DFT results

- the aqueous cleavage of the Si-O bond of Si(OH)3-OSi(OH)3 (a cluster model of SiO2) by water, 2 further explicit waters, in pure water, associative path: ωB97M-V/C-PCM//B3LYP-D4 (remark: this method missed its lab check; the change with temperature is unreliable) per-bond log10 TST rate (rate in s⁻¹) in water alone at T = 80 °C -2.7, per-bond log10 TST rate (rate in s⁻¹) in water alone at T = 160 °C -1.8
- the aqueous cleavage of the Si-Ge bond of Si(GeH3)(OH)2-GeH3 (a cluster model of SiGe) by acid hydrolysis with H3O⁺, 3 further explicit waters, etchant at 1 mol/L, direct path with no adduct: r2SCAN-D4/SMD//B3LYP-D4 (remark: this method missed its lab check; the change with temperature is unreliable; probably too high, as the hydronium must stay beside the bond; ωB97M-V's barriers for Ge and SiGe are far above those from measured etch rates) log10(k_Eyring/s⁻¹) per bond at 80 °C with 1 mol/L etchant -6.3, log10(k_Eyring/s⁻¹) per bond at 160 °C with 1 mol/L etchant -4.9
- oxidation of the Ge–H bond in the Ge cluster model Ge(GeH3)(OH)2-H by H2O2 in aqueous solution, etchant conc. 1 M, single-step oxidation, 3 added explicit H₂O: ωB97M-V/C-PCM//B3LYP-D4 (remark: this method missed its lab check; the change with temperature is unreliable; B3LYP-D4 and ωB97M-V disagree, so the saddle may be misplaced; probably too high, as this functional overestimates saddles with a long O-O bond; ωB97M-V's barriers for Ge and SiGe are far above those from measured etch rates) log10(k_Eyring/s⁻¹) per bond at 80 °C with 1 mol/L etchant -12.3
- Si(OH)2F-H oxidation at the Si-H bond (oxidant: HO2⁻, solvent: water), multistep oxidation in 1 M etchant with 3 extra explicit solvent waters: DLPNO-CCSD(T)/CBS//B3LYP-D4 plus ωB97M-V/SMD solvation (remark: this method missed its lab check; the change with temperature is unreliable) log10(k_Eyring/s⁻¹) per bond at 80 °C with 1 mol/L etchant 4.0
- aqueous oxidation of the Si-H bond of Si(AsH2)(SiH3)(OH)-H (a cluster model of silicon with arsenic) by H2O2, multistep oxidation in 1 M etchant with 3 extra explicit solvent waters: LC-ωPBE-D3(BJ)/SMD//B3LYP-D4 (remark: this method missed its lab check; the change with temperature is unreliable) log10(k_Eyring/s⁻¹) per bond at 80 °C with 1 mol/L etchant -9.9
- rupture of the Si–N linkage of Si(NH2)3-NH2, a molecular model of silicon nitride, by HF together with HCl in aqueous medium, associative mechanism, 3 additional explicit waters, preformed etchant complex at 1 mol/L: LC-ωPBE-D3(BJ)/SMD//B3LYP-D4 (remark: this method missed its lab check; the change with temperature is unreliable; ωB97M-V's Si-N barriers are far below those from measured etch rates) common logarithm of the transition-state theory (TST) rate per bond per second with 1 molar pre-associated etchant at 80 °C 6.5
- rupture of the silicon–oxygen bond of the low-k organosilicate model compound Si(CH3)3-OH by the combined action of HF and H3O⁺ in an aqueous medium, explicit solvation by 3 extra waters, 1 molar etchant in preassociated form, direct channel, not via an adduct: ωB97M-V/C-PCM//B3LYP-D4 (remark: this method missed its lab check; the change with temperature is unreliable) common logarithm of the transition-state theory (TST) rate per bond per second with 1 molar pre-associated etchant at 80 °C 3.5
- aqueous scission of the gallium–nitrogen bond in Ga(OH)2(H2O)-NHGa(OH)2(H2O) (a molecular model for GaN) by HF in the presence of H3O⁺, extra explicit H2O: 3, etchant: 1 mol/L, preassociated, pathway: metal binds incoming ligand first: ωB97M-V/C-PCM//B3LYP-D4 (remark: this method missed its lab check; the change with temperature is unreliable; the metal has fewer neighbors than in many solids, so may react far more easily than its film; the metal may hold too few waters; ωB97M-V's barriers on metals are below measured ones; forms with a further bridge, which can be much lower, were left out) common logarithm of the transition-state theory (TST) rate per bond per second with 1 molar pre-associated etchant at 80 °C 0.8
- aqueous scission of the silicon–oxygen bond in Si(OH)3-OSiH3 (a molecular model for SiO2) by H3PO4 in the presence of H3O⁺, associative mechanism, 3 additional explicit waters, preformed etchant complex at 1 mol/L: ωB97M-V/C-PCM//B3LYP-D4 (remark: this method missed its lab check; the change with temperature is unreliable; a lower path may exist) common logarithm of the transition-state theory (TST) rate per bond per second with 1 molar pre-associated etchant at 80 °C -0.6, common logarithm of the transition-state theory (TST) rate per bond per second with 1 molar pre-associated etchant at 160 °C -0.1
- cleavage by aqueous HCl of the Zr–N bond in a ZrF3-NHZr(OH)3 cluster modeling the oxidized surface of zirconium nitride, extra explicit H2O: 3, etchant: 1 mol/L, preassociated, pathway: metal binds incoming ligand first: PBE0-D3(BJ)/SMD//B3LYP-D4 (remark: this method missed its lab check; the change with temperature is unreliable; the metal has fewer neighbors than in many solids, so may react far more easily than its film; the metal may hold too few waters; ωB97M-V's barriers on metals are below measured ones; forms with a further bridge, which can be much lower, were left out) common logarithm of the transition-state theory (TST) rate per bond per second with 1 molar pre-associated etchant at 80 °C 4.3
- Si-O bond cleavage in Si(OH)3-OH by HF in aqueous solution, 1 further explicit water, etchant at 1 mol/L, associative path: PBE0-D3(BJ)/SMD//B3LYP-D4 (remark: this method missed its lab check; the change with temperature is unreliable) log10(k_Eyring/s⁻¹) per bond at 80 °C with 1 mol/L etchant -0.5
- aqueous cleavage of the Si-N bond of Si(NHSiH3)2F-NHSiH3 (a cluster model of silicon nitride) by H2O2 (keeping its O-O bond), associative pathway, 3 additional explicit waters, etchant concentration 1 mol/L: r2SCAN-D4/SMD//B3LYP-D4 (remark: this method missed its lab check; the change with temperature is unreliable; ωB97M-V's Si-N barriers are far below those from measured etch rates) log10(k_Eyring/s⁻¹) per bond at 80 °C with 1 mol/L etchant 3.4
- aqueous cleavage of the Si-O bond of Si(CH2CH2CF3)(OH)2-OSiH3 (a cluster model of a low-k film or a silane's monolayer) by F⁻, associative pathway, 3 additional explicit waters, etchant concentration 1 mol/L: r2SCAN-D4/SMD//B3LYP-D4 (remark: this method missed its lab check; the change with temperature is unreliable) log10(k_Eyring/s⁻¹) per bond at 80 °C with 1 mol/L etchant 2.4
- Si-O bond cleavage in Si(OH)F2-OH by H3PO4 in aqueous solution, associative pathway, 3 additional explicit waters, etchant concentration 1 mol/L: LC-ωPBE-D3(BJ)/SMD//B3LYP-D4 (remark: this method missed its lab check; the change with temperature is unreliable) log10(k_Eyring/s⁻¹) per bond at 80 °C with 1 mol/L etchant 5.5, log10(k_Eyring/s⁻¹) per bond at 160 °C with 1 mol/L etchant 4.9
- Si–Si scission by OH⁻(aq) at Si(OH)F-Si in a Si(100) cluster model (edge site, H-terminated Si10 cage), associative pathway, 3 additional explicit waters, etchant concentration 1 mol/L: r2SCAN-D4/SMD//B3LYP-D4 (remark: this method missed its lab check; the change with temperature is unreliable) log10(k_Eyring/s⁻¹) per bond at 80 °C with 1 mol/L etchant 3.5
- the aqueous cleavage of the Ge-Si bond of GeH2(SiH3)-SiH3 (a cluster model of SiGe) by HF2⁻ with NH4⁺, 3 further explicit waters, etchant at 1 mol/L, its parts already together, direct path with no adduct: LC-ωPBE-D3(BJ)/SMD//B3LYP-D4 (remark: this method missed its lab check; the change with temperature is unreliable; ωB97M-V's barriers for Ge and SiGe are far above those from measured etch rates) common logarithm of the transition-state theory (TST) rate per bond per second with 1 molar pre-associated etchant at 80 °C -14.4